Computed values

Task: estimate the PET-OMat-S (machine-learned potential) result for CuAu-type Ga0.5In0.5As (+1% biaxial strain in the (001) plane, other dimensions held).
Answer: energy relative to the unstrained cell 1.918 meV/atom and mean in-plane stress, positive in tension 1.141 GPa

Q: What does DFT (PBE) give for Al1 Ga1 In1 P3 in P3m1 (-1% biaxial strain in the (0001) plane)?
A: The energy relative to the unstrained cell is 2.264 meV/atom and the mean in-plane stress, positive in tension is -1.623 GPa.

Q: What does PW91 give for sphalerite-type CdTe (-2% biaxial strain in the (001) plane)?
A: The energy relative to the unstrained cell is 3.434 meV/atom and the mean in-plane stress, positive in tension is -0.762 GPa.

Q: What does DFT (PBEsol) give for low quartz (SiO2) (-3% biaxial strain in the (0001) plane, other dimensions held)?
A: The energy relative to the unstrained cell is 6.721 meV/atom and the mean in-plane stress, positive in tension is -2.832 GPa.

Task: estimate the rigid-ion Morse (force field) result for ordered Ge0.75Si0.25O2 in P2/m (-1.6% uniaxial strain along [001]).
Answer: energy relative to the unstrained cell 2.555 meV/atom and uniaxial stress, positive in tension -5.663 GPa

Task: estimate the DFT (PBEsol) result for Ga1 N7 Sc6 in Immm (+1% biaxial strain in the (001) plane, other dimensions held).
Answer: energy relative to the unstrained cell 3.354 meV/atom and mean in-plane stress, positive in tension 5.096 GPa

Task: estimate the DFT (PBEsol) result for ceria (CeO2) in Fm-3m (-1% biaxial strain in the (001) plane).
Answer: energy relative to the unstrained cell 3.665 meV/atom and mean in-plane stress, positive in tension -4.125 GPa

Task: estimate the GFN1-xTB (tight binding) result for SnGe3 in P3m1 (+0.8% biaxial strain in the (0001) plane).
Answer: energy relative to the unstrained cell 1.185 meV/atom and mean in-plane stress, positive in tension 0.925 GPa

Q: What does MACE-MPA-0 (machine-learned potential) give for Al2 In1 P3 in Pmm2 (-3.6% biaxial strain in the (010) plane)?
A: The energy relative to the unstrained cell is 30.45 meV/atom and the mean in-plane stress, positive in tension is -5.944 GPa.

Task: estimate the PET-OMat-S (machine-learned potential) result for Cd1 Ge1 Hf1 O6 Zn1 in R3 (+1.5% biaxial strain in the (0001) plane).
Answer: energy relative to the unstrained cell 5.559 meV/atom and mean in-plane stress, positive in tension 5.132 GPa

Task: estimate the DFT (PBEsol) result for CsPbCl3 in R3m (-1% biaxial strain in the (0001) plane).
Answer: energy relative to the unstrained cell -0.278 meV/atom and mean in-plane stress, positive in tension -0.127 GPa

Task: estimate the DFT (PBEsol) result for Ag1 Rb2 Sb1 in Cmcm (-0.8% biaxial strain in the (100) plane).
Answer: energy relative to the unstrained cell 0.668 meV/atom and mean in-plane stress, positive in tension -0.344 GPa